Simulation summary

When LaY₃Co₈P₈ (P4/mmm, no. 123) is calculated with DFT (r2SCAN), the band center ε_3d − EF of occupied Co states is -2.31 eV, the 3p orbital population per P atom (occupied states) is 3.7 and the band center ε_3p − EF of occupied P states is -5.02 eV.

When BaLaCo4P4 (P4/mmm) is calculated with DFT (r2SCAN), the band center ε_3d − EF of occupied Co states is -2.29 eV, the 3p orbital population per P atom (occupied states) is 3.9 and the band center ε_3p − EF of occupied P states is -4.33 eV.

When KUSe₂Cl (P2₁/m, no. 11) is calculated with r2SCAN+rVV10, the band center ε_4p − EF of occupied Se states is -2.71 eV, the 3p orbital population per Cl atom (occupied states) is 5.4 and the band center ε_3p − EF of occupied Cl states is -4.18 eV.

We ran r2SCAN+rVV10 on CaGa₂Bi₂ (R-3m, no. 166) and found that its band center ε_6p − EF of occupied Bi states is -2.88 eV.

When KCuZrTeS2 (Cmcm) is calculated with r2SCAN+rVV10, the band center ε_5s − EF of occupied Te states is -11.97 eV, the 5p orbital population per Te atom (occupied states) is 4.7, the band center ε_5p − EF of occupied Te states is -3.42 eV, the 3p orbital population per S atom (occupied states) is 4.8 and the band center ε_3p − EF of occupied S states is -4.12 eV.

We ran DFT (r2SCAN) on La₂IrS₅ (Pbam, no. 55) and found that its band center ε_3p − EF of occupied S states is -2.82 eV.

When Y7C2Bi3 (Cmmm) is calculated with r2SCAN+rVV10, the band center ε_6p − EF of occupied Bi states is -3.26 eV.

We ran DFT (r2SCAN) on Ta₃Sb₂S₆ (P6₃/mcm, no. 193) and found that its band center ε_3p − EF of occupied S states is -3.92 eV.

When La₄Bi₂PTe (P2/m, no. 10) is calculated with r2SCAN+rVV10, the band center ε_6p − EF of occupied Bi states is -2.05 eV, the 3p orbital population per P atom (occupied states) is 3.9, the band center ε_3p − EF of occupied P states is -2.55 eV, the 5s orbital population per Te atom (occupied states) is 1.6, the band center ε_5s − EF of occupied Te states is -12.06 eV and the 5p orbital population per Te atom (occupied states) is 4.4.

When PuRe2SiC (Cmcm) is calculated with DFT (r2SCAN), the band center ε_3p − EF of occupied Si states is -4.23 eV, the 2p orbital population per C atom (occupied states) is 3.1 and the band center ε_2p − EF of occupied C states is -4.05 eV.

When La₈GeP₃Te₄ (R-3m, no. 166) is calculated with r2SCAN+rVV10, the band center ε_5p − EF of occupied Te states is -3.50 eV.

When Ba2YMg2Bi4 (C2/m) is calculated with r2SCAN+rVV10, the band center ε_6p − EF of occupied Bi states is -1.96 eV.

We ran r2SCAN+rVV10 on La4CTe2S (P2/m) and found that its band center ε_5s − EF of occupied Te states is -11.54 eV, its 5p orbital population per Te atom (occupied states) is 4.4, its band center ε_5p − EF of occupied Te states is -3.23 eV, its 3p orbital population per S atom (occupied states) is 4.5 and its band center ε_3p − EF of occupied S states is -4.47 eV.

We ran DFT (r2SCAN) on NaEuPt₂P₂ (P6₃/mmc, no. 194) and found that its band center ε_3p − EF of occupied P states is -3.76 eV.

We ran DFT (r2SCAN) on AgCu₂SiS₄ (I-42m, no. 121) and found that its band center ε_3p − EF of occupied S states is -3.77 eV.

When Sr₂MnGeSe₅ (Cmc2₁, no. 36) is calculated with r2SCAN+rVV10, the band center ε_4p − EF of occupied Se states is -2.59 eV.